First-principles data

At the r2SCAN+rVV10 level, cubic MgO(100)/cubic Si(100), fit 2 shows a shortest interfacial contact distance of 1.74 Å and an interface dipole of -1.80 eV.
According to a dielectric-dependent hybrid with spin–orbit coupling, a β-Ga1.75Al0.25O3/β-Ga0.75Al1.25O3 heterostructure, strained to β-Ga1.75Al0.25O3 (001) (remark: this method failed a lab check: barrier for holes) has a VBM of β-Ga1.75Al0.25O3 relative to β-Ga0.75Al1.25O3 of 0.174 eV.
According to r²SCAN, V6C5 in P3_112, #151 has a formation enthalpy of -0.7 eV per atom.
According to r2SCAN+rVV10, monoclinic Ga2O3(100)/orthorhombic Rh2S3(100) has a work of separation (WoS) of 0.683 J m⁻², a shortest interfacial contact distance of 2.38 Å and an interface dipole of -0.526 eV.
At the r2SCAN+rVV10 level, cubic BAs(110)/cubic CaF2(111) shows a work of separation (WoS) of 0.628 J m⁻², a shortest interfacial contact distance of 1.47 Å and an interface dipole of 1.92 eV.
At the r2SCAN+rVV10 level, Fd-3m LaRu2(111) on Fm-3m Cu(111), fit 3 shows a work of separation (WoS) of 2.41 J m⁻², a shortest interfacial contact distance of 2.53 Å and a Φ(LaRu2) − Φ(Cu) of -2.16 eV.
At the r2SCAN+rVV10 with HSE06 band edges level, P63/mmc Cd(0001) on Fm-3m Na2O(111), fit 2 (remark: this method failed a lab check: a barrier's change between two metals on one substrate) shows a Φ_Bn of 1.44 eV and a Φ_Bp of 2.15 eV.
At the r2SCAN+rVV10 level, tetragonal TiAl3(112)/rhombohedral LaAlO3(10-14) (remark: this method failed a lab check: work of separation) shows a work of separation (WoS) of 1.40 J m⁻².
According to r2SCAN+rVV10 with HSE06 band edges, an orthorhombic SrIn2O4(100)/hexagonal BN(0001) heterostructure has a VBM of SrIn2O4 relative to BN of 0.415 eV and a CBM of SrIn2O4 relative to BN of -1.61 eV.
At the r2SCAN+rVV10 level, P63/mmc Zn(10-10) on P3221 SiO2(10-10) shows a shortest interfacial contact distance of 2.03 Å.
At the r2SCAN+rVV10 level, cubic ScPt(110)/trigonal Si3N4(10-10) shows a shortest interfacial contact distance of 2.03 Å and an interface dipole of -0.727 eV.
According to r2SCAN with HSE06 band edges, GaAs(001) covered by LaSi2 (remark: this method failed a lab check: a barrier's change between two contacts on one III–V crystal; this method failed a lab check: a barrier's change between two nitrides or other such compounds on Si or Ge) has a Φ_Bn of 0.240 eV and a Φ_Bp of 0.986 eV.
According to r2SCAN+rVV10, the (213) facet of Cu3SnTe4 in I-42m, #121 has a surface energy per unit area of 0.6 J m⁻².
At the r2SCAN+rVV10 level, cubic Li3NbO4(110)/tetragonal InGaAs2(100) [zincblende (110)] shows a work of separation (WoS) of 0.524 J m⁻², a shortest interfacial contact distance of 2.01 Å and an interface dipole of -1.26 eV.
According to r2SCAN+rVV10, Fm-3m NbN(100) on P42/mnm SnO2(100) (remark: this method failed a lab check: work of separation) has a work of separation (WoS) of 2.69 J m⁻².
At the HSE06 with spin–orbit coupling level, an In0.5625Al0.3125Ga0.125As/GaSb0.5625As0.4375 heterostructure, strained to InAs (110) shows a CBM of GaSb0.5625As0.4375 relative to In0.5625Al0.3125Ga0.125As of 0.118 eV, a VBM of In0.5625Al0.3125Ga0.125As relative to GaSb0.5625As0.4375 of -0.533 eV, a calculated E_g(In0.5625Al0.3125Ga0.125As) of 0.550 eV and a calculated E_g(GaSb0.5625As0.4375) of 0.135 eV.